At the PBE level, the AlTi (010) surface (space group C2/m, No. 12) (10.2 Å film) shows a mean density of states in a window of roughly ±0.2 eV centred on EF of 0.725 states/eV per atom.
According to PBEsol, the (110) surface of half-Heusler MgCuBi (space group F-43m) (9.0 Å film) has a mean density of states in a window of roughly ±0.2 eV centred on EF of 0.196 states/eV per atom.
At the r²SCAN level, the (001) face of VO2(R) (5.7 Å film) shows a mean density of states in a window of roughly ±0.2 eV centred on EF of 0.391 states/eV per atom, a spin polarization near the Fermi level of 100 % and a largest atomic spin magnetic moment of 1.171 μB.
According to LDA, the TiGeSi (010) surface (space group Fdd2, No. 43) (10.7 Å film) has a mean density of states in a window of roughly ±0.2 eV centred on EF of 0.659 states/eV per atom.